Crystal & Case & Theory & Shortest bond from adsorbate C to surface Rh [Å] \\
\hline
adsorbed CH3 on bare Rh(111) & molecular adsorption, coverage 1.01 nm⁻² & RPBE & 2.28 \\